DFT results

| Crystal | Space group | Case | Theory | Remark | Result |
|---|---|---|---|---|---|
| MnWS2Se2 | P-3m1 | - | r2SCAN+rVV10 | - | net moment 0.51 μB/atom |
| Mg$_{3}$S$_{2}$Se | No. 9 | - | PET-OMAD-S+D3(BJ) (machine-learned potential) | - | volume 22.9 Å³/atom |
| CoGaAl$_{2}$ | No. 63 | (010) plane strained biaxially by -2% | PBEsol+DMFT | - | largest lasting moment of a d shell in the paramagnet 0.142 μB; largest instantaneous moment of a d shell 1.315 μB; mass enhancement of the quasiparticles 1.248 |
| TaCu$_{3}$Al | No. 63 | - | SG4 | - | energy of formation -0.04 eV/atom |
| PtC$_{2}$O$_{4}$ | No. 14 | - | WC | doubtful | mean electron mass 1.64 m_e |
| Ba$_{2}$Y$_{2}$Ge$_{2}$O | No. 139 | - | DFT-HSE06 | - | calculated band gap 0.00 eV |
| Ba$_{2}$TaO$_{4}$ | No. 139 | -0.8% [001] uniaxial strain | HSE12s | - | density of states within about 0.2 eV of the Fermi level 0.249 states/eV per atom; energy relative to the unstrained cell 0.653 meV/atom; uniaxial stress, positive in tension -1.481 GPa |
| In$_{8}$Bi$_{2}$AsP$_{3}$ | No. 6 | - | PET-MAD-S 1.6 (machine-learned potential) | - | shear modulus (Hill average) 15.77 GPa; Young's modulus (Hill average) 42.83 GPa; Poisson's ratio (Hill average) 0.358; longitudinal speed of sound in a polycrystal 3.176 km/s; transverse speed of sound in a polycrystal 1.494 km/s; elastic Debye temperature 170.6 K |
| Al2In2NPAs2 | Aem2 | - | DFT-PBEsol | - | energy of formation -0.29 eV/atom |
| Cu3Au-type ScIr$_{3}$ | - | - | PET-OMat-S (machine-learned potential) | - | bulk modulus 219 GPa |
| FePd$_{2}$Ni | No. 139 | - | BLYP | - | volume 14.3 Å³/atom |
| Cu$_{2}$HgSnS$_{2}$Te$_{2}$ | No. 42 | - | r2SCAN+D3(BJ) | - | density of states within about 0.2 eV of the Fermi level 0.069 states/eV per atom |
| La$_{3}$Ni$_{2}$O$_{7}$ | No. 139 | - | r2SCAN+rVV10 | - | net moment 0.25 μB/atom |
| NaTaO$_{2}$ | No. 194 | - | r2SCAN0 | - | calculated band gap 3.26 eV |
| Co$_{4}$NiAg$_{3}$ | No. 166 | at the lattice parameters of Co$_{4}$NiCu$_{3}$ | AM05 | - | net moment 0.81 μB/atom |
| CoCu$_{3}$ | No. 139 | - | MACE-MPA-0 (machine-learned potential) | - | bulk modulus 141 GPa |